Computed values

MgPbZn2Se2S2 (Cm) | PBEsol | bulk modulus B 52 GPa
SbTeSe<sub>4</sub> (C2/c) | MS-PBEl | average DOS within approximately ±0.4 eV of the Fermi level 0.358 states/eV per atom
Ag<sub>2</sub>Bi<sub>2</sub>ZrO<sub>4</sub>Se<sub>2</sub> (I4/mmm), under biaxial strain of -1.5% in the (001) plane | r2SCAN | directional harmonic mean hole mass ⟨1/m<sub>h</sub>*⟩⁻¹ 0.550 mₑ | median optical transition energy 4.444 eV | ΔE vs. the undeformed cell 6.758 meV per atom | mean in-plane stress (negative in compression) -4.272 GPa
Cd6Se5Te (P-3m1) | PET-OMAD-S (machine-learned potential) | volume 23.1 Å^3/atom